Calculated properties

Task: estimate the r²SCAN result for hexagonal Sb2Te (+1.6% uniaxial strain along [1-100], other dimensions held).
Answer: DOS near EF (about ±0.2 eV) 0.066 states/eV per atom